First-principles data

According to DFT (r2SCAN), DyAlO3 (Pnma) has an elongation of the equilibrium shape of 1.07, a flatness of the equilibrium shape of 1.01, a share of the equilibrium shape on its main form of face of 52 %, a mean surface energy of the equilibrium shape of 1.73 J/m², a formation energy of a 5 nm particle of -3.531 eV per atom and a sphericity of the equilibrium shape of 0.938.
According to r2SCANh, Sr16TiGe15O48 (Fm-3m) has a density of 6.27 g/cm³ and an energy above competing phases of 71 meV/atom.
At the RPBE level, the (301) surface plane of MnCo8 (I4/mmm, tetragonal) shows an adsorption energy of H by RPBE of -0.47 eV, an adsorption energy of Cl by RPBE of -1.21 eV and an adsorption energy of H less that of Cl by RPBE of 0.75 eV.
At the the study of a defect in HSE06 (with r2SCAN+rVV10's lattice and size correction) level, interstitial Se in NbS3-I (P-1) shows a defect's acceptor level by HSE06, above the valence-band top of 1.02 eV and a defect's deepest level by HSE06, from the nearer band edge of 0.11 eV.